GGA-PBEsol run on Sn₂Zn₃Se₂Te₃ [Imm2] finished: E_f = -0.25 eV per atom